Compound, Space group, System, Functional, Work function [eV]
MgSc4PtCu2, R-3m, "(10-10) surface, 5.4 Å film", HISS, 3.35
TaRh3, P63/mmc, "(0001) surface, 11.0 Å film", WC, 4.99